Compound, Symmetry, Method, Remark, ωLO(Γ) [cm^-1]
Ba2CuO6Te, "C2/m, no. 12", r²SCAN+rVV10, the highest of several in any direction; with HSE06's ε∞, 733
CdP2Si chalcopyrite, -, PBEsol, the highest of several in any direction, 496
spinel Mn2O4Zn, -, PBE, the highest of several in any direction, 663
1T-PtS2, P-3m1, r²SCAN, the highest of several in any direction, 328